Calculated properties

At the PET-OMAD-S (machine-learned potential) level, V4NbC4 (#87) shows a formation energy from the elements of -0.61 eV/atom. According to vdW-DF2, Na2IrNi (#160) has a formation energy from the elements of 0.04 eV/atom. At the PET-OMat-S (machine-learned potential) level, Cu5Al (#189) shows a formation energy from the elements of -0.13 eV/atom. At the MACE-MPA-0 (machine-learned potential) level, ordered Hg0.5Zn0.5S (#160) shows a formation energy from the elements of -0.44 eV/atom. According to HSE06, YRh3B2 (#191) has a formation energy from the elements of -0.91 eV/atom. At the r²SCAN+D3(BJ)-ATM level, ZrNbCGa (#164) shows a formation energy from the elements of -0.74 eV/atom. At the PBEsol level, Cs2PbCl4Br2 (I4/mmm) shows a formation energy from the elements of -1.37 eV/atom. At the HSE06 level, SrSnO3 (C2/m) shows a formation energy from the elements of -2.17 eV/atom.